Simulation summary

Compound	Case	Theory	Remark	Result
0.25 ML O(hcp)/Ru(0001)-(2×2)	Cl atom (bonded to Hf, and to 2 Ru of the surface) of intact adsorbed HfCl4, areal coverage of 0.99 per square nanometer	r2SCAN ΔSCF on r2SCAN+rVV10 geometries	not checked against measurements	Cl 2p3/2 binding energy shift relative to Cl bonded to Hf in gas-phase HfCl4 (work function of the adsorbate-free surface added) -2.12 eV; initial-state term of ΔE_B(Cl 2p3/2) relative to Cl attached to Hf in HfCl4 gas, after adding the work function Φ of the adsorbate-free surface 0.62 eV; core-hole screening part of the Cl 2p3/2 CLS relative to Cl bonded to Hf in an isolated HfCl4 molecule, with the pre-adsorption surface work function added to the binding energy -2.74 eV
clean MgO(100)	Cl atom (bonded to Si, and to Mg of the surface; one of 2 alike) of intact adsorbed SiH2Cl2, areal coverage of 0.71 per square nanometer	PBEsol ΔSCF on r2SCAN+rVV10 geometries	not checked against measurements; a bond of the surface opens	Cl 2p3/2 core-electron binding energy shift (ΔCEBE) relative to Cl bound to Si in an isolated SiH2Cl2 molecule -3.39 eV
silanol-terminated SiO2 (α-cristobalite, (101) face) with 4.9 single ≡Si–OH sites per nm²	Cl atom (in Cl2HHfO; bonded to Hf; one of 2 alike) of the adsorbed product of the step O-HfCl3* + H2O → O-HfCl2(OH)* + HCl (earlier: HfCl4 binds at O-H and loses Cl as HCl), areal coverage of 0.61 per square nanometer	PBEsol ΔSCF on r2SCAN+rVV10 geometries	not checked against measurements; the product may have lower forms	Cl 2p3/2 core-electron binding energy shift (ΔCEBE) relative to Cl bound to Hf in an isolated HfCl4 molecule -1.19 eV
aminated monoclinic HfO2(001) (bridging NH2: 3.8 nm⁻², bridging OH: 3.8 nm⁻²)	Cl atom (bonded to Hf of the surface; accepting an H bond from N, accepting an H bond from O) of reacted SiMe3Cl (split into C3H9Si (on N) and Cl (on Hf)), areal coverage of 0.95 per square nanometer	HSE06 ΔSCF on r2SCAN+rVV10 geometries	not checked against measurements; the surface is metastable, as it has a lower form; other products may be lower	Cl 2p3/2 core-level shift vs. Si-bonded Cl in gaseous Me3SiCl -3.20 eV
clean (100) surface of silicon with p(2×2) ordering of buckled dimers	Cl atom (in Cl2Zr; bonded to Zr; one of 2 alike) of reacted ZrCl4 (split into Cl2Zr (on Si) and 2 × Cl (on Si)), areal coverage of 0.85 per square nanometer	PBEsol ΔSCF on r2SCAN+rVV10 geometries	not checked against measurements; other products may be lower	Cl 2p3/2 core-electron binding energy shift (ΔCEBE) relative to Cl bound to Zr in an isolated ZrCl4 molecule -2.16 eV
clean NiAl(110)	Cl atom (bonded to 2 Al and Ni of the surface) of reacted SOCl2 (split into OS (on Al and Ni) and 2 × Cl (on Al and Ni)), areal coverage of 1.08 per square nanometer	PBEsol ΔSCF on r2SCAN+rVV10 geometries	not checked against measurements; other products may be lower	Cl 2p3/2 binding energy shift relative to Cl bonded to S in gas-phase SOCl2 (work function of the adsorbate-free surface added) -2.79 eV
clean (100) surface of germanium with p(2×2) ordering of buckled dimers	Cl atom (bonded to Ge of the surface) of reacted ClF3 (split into Cl (on Ge) and 3 × F (on Ge)), areal coverage of 0.78 per square nanometer	PBEsol ΔSCF on r2SCAN+rVV10 geometries	not checked against measurements; other products may be lower	Cl 2p3/2 CLS relative to Cl coordinated to 3 F in an isolated ClF3 molecule -9.53 eV
am-Al2O3 with a surface OH concentration of 7.2 per nm²	Cl atom (bonded to Zr, and to Al of the surface) of intact adsorbed ZrCl4, areal coverage of 0.90 per square nanometer	PBEsol ΔSCF on r2SCAN+rVV10 geometries	not checked against measurements; one small patch, and a learned potential made the glass; the surface is metastable, as it has a lower form; a bond of the surface opens	Cl 2p3/2 core-electron binding energy shift (ΔCEBE) relative to Cl bound to Zr in an isolated ZrCl4 molecule -2.36 eV